Simulation summary

SevenNet-l3i5 (machine-learned potential) predicts that a (100)-oriented surface of KIO2F2 (potassium difluoroiodate) (Pca21, No. 29) (thickness t = 8.3 Å) has a surface energy of 0.23 J/m2.
r2SCAN predicts that the point defect Lu_Y in CuPt2Y (I4/mmm, No. 139) (1 of 8 replaced) has a density of states within about 0.4 eV of the Fermi level of 0.319 states/eV per atom.
PBEsol predicts that Pb2Ga13As12Sb3 (Cm, No. 8) (dopants close together) has a lattice constant a of 7.267 Å, a lattice constant b of 12.54 Å, a lattice constant c of 16.95 Å and a shortest distance between the two Pb atoms of 4.189 Å.
HISS gives the point defect Cd_Al in Al2Ga2Sr3 (C2/m, No. 12) (1 of 8 replaced) a density of states within about 0.4 eV of the Fermi level of 0.470 states/eV per atom.
HSE06 predicts that an AlIn3N3P(11-20) slab (P3m1, No. 156) (thickness t = 8.9 Å) has a computed smallest direct gap of 0.780 eV.
r2SCAN predicts that the point defect Ir_Ge in A15 niobium-germanium (x_Ir = 12.5%) has a density of states within about 0.4 eV of the Fermi level of 0.909 states/eV per atom.
r2SCAN gives Hf substituting for Sc in ScCu3Ga2 (P63/mmc) (1 in 6) a substitution energy of 0.36 eV.
PBEsol gives CrSbSe (P213) a net magnetic moment of 1.00 μB/atom.
HSE06@PBE predicts that a zinc-blende aluminum arsenide(110) slab (F-43m, No. 216) (thickness t = 4.0 Å) has an electron affinity of 3.41 eV. Experimentally, AlAs (F-43m) has an electron affinity of 3.5 eV (approximate value).
r2SCAN+rVV10 gives the point defect Br_Se (site 4 of 4) in Mo3TaSe8 (P-6m2, No. 187) (1 of 24 replaced) a density of states within about 0.4 eV of the Fermi level of 0.361 states/eV per atom.
PBEsol predicts that a neutral N interstitial in Ni8Cu3 (C2/m) (33-atom cell, Ni-rich) has a formation energy of 0.16 eV.
SOGGA predicts that C substituting for S (3-fold site) in KMo6S8 (R-3) (1 in 16) has a density of states within about 0.4 eV of the Fermi level of 0.570 states/eV per atom.
HSE12 predicts that a CsGeTaS5(010) slab (P-1, No. 2) (thickness t = 13.2 Å) (remark: doubtful: it includes the strain energy of another functional's geometry) has a surface energy of 0.19 J/m2.
r2SCAN+SOC predicts that the neutral point defect V_Sn (next to 4 Ge) in ordered Sn0.25Si0.25Ge0.5 (Amm2, No. 38) (pure-element reservoirs, 32-atom supercell) (remark: doubtful: it includes the strain energy of another functional's geometry) has a formation energy of 2.50 eV.
vdW-DF-cx gives a (10-10)-oriented surface of YSeF (yttrium fluoroselenide) (P63/mmc, No. 194) (thickness t = 7.0 Å) a computed band gap of 2.53 eV.
SevenNet-l3i5 (machine-learned potential) gives ordered CsFeI2.5Br0.5 (Cm, No. 8) a highest zone-centre vibration of the computed cell of 241.8 cm⁻¹.
PBEsol+DMFT gives SnAlNi (F-43m, No. 216) a largest lasting moment of a d shell in the paramagnet of 0.022 μB and a largest instantaneous moment of a d shell of 0.938 μB.
r2SCAN+rVV10 predicts that a neutral S vacancy (next to 1 Ca, 1 Sr and 2 Y) in SrCaY4S8 (R3m) (28-atom cell, from the pure elements) has a formation energy of 5.08 eV.
PET-OMAD-S (machine-learned potential) gives Zr8N8Te3Se (Imm2) a formation energy of -1.62 eV/atom.
rev-vdW-DF2 predicts that Sn2GeS6 (C2/m, No. 12) has a volume of 21.9 Å³/atom.
PBEsol gives a Ga3B2NP4(11-20) slab (R3m, No. 160) (thickness t = 6.9 Å) an electron affinity of 4.45 eV.
SevenNet-l3i5 (machine-learned potential) gives a neutral Yb interstitial in CsYbCoS3 (Cmcm) (36-atom cell, from the pure elements) a formation energy of -3.08 eV.
r2SCAN gives the (110) surface of Rh4NiIn5 (P4/mmm) (8.8 Å film) a density of states within about 0.2 eV of the Fermi level of 0.525 states/eV per atom.
rVV10 gives a free-standing 2D crystal of TeAsCl (P3m1, No. 156) (2 layers thick) (remark: doubtful) an electron affinity of 3.83 eV.